Computed values

According to rev-vdW-DF2, SiClF3 adsorbed on Ni/Si-terminated NiSi(111) has a r(F–Si) within the adsorbate of 1.58 Å and a r(Si–Cl) within the adsorbate of 2.02 Å.

At the rev-vdW-DF2 level, SiH2F2 adsorbed on the Si-terminated (112) surface of tetragonal WSi2 shows a r(F–Si) within the adsorbate of 1.60 Å and a r(Si–H) within the adsorbate of 1.48 Å.

According to rev-vdW-DF2, SiClF3(ads) on TiSi2(021) (C49 structure, Si termination, a < c < b) has a r(F–Si) within the adsorbate of 1.58 Å and a r(Si–Cl) within the adsorbate of 2.02 Å.